Simulation summary

Within r²SCAN, CrB-type ScSi (Cmcm, #63) is found to have a shear modulus of 76 GPa and a modulus of elasticity in tension of 185 GPa. Within r²SCAN, Li2Mg3SnP4 (P-3m1) is found to have a shear modulus of 19 GPa and a modulus of elasticity in tension of 50 GPa. GaTa3Ge4As (C2, #5) was studied in r²SCAN, where its shear modulus equals 113 GPa and its modulus of elasticity in tension equals 274 GPa. Ca5Sb3 (P63/mcm, #193) was studied in r²SCAN, where its shear modulus equals 27 GPa and its modulus of elasticity in tension equals 66 GPa.